Q: What does DFT (LDA) give for SrCuCrS₃ (space group No. 11) (parallel spin alignment)?
A: The maximum local spin moment is 2.857 μB.

Task: estimate the HSE12s result for OsS₂Br₁₂ (space group No. 12) (lattice fixed to that of OsSe₂Br₁₂).
Answer: maximum local spin moment 1.461 μB

Task: estimate the DFT-HSE06 result for BaFePtO6 (space group P-31c).
Answer: maximum local spin moment 2.784 μB

Q: What does HLE17 give for MnTiCl₆ (space group No. 148) (shear strain of +2.25% between the [11-20] and [0001] directions)?
A: The maximum local spin moment is 4.614 μB.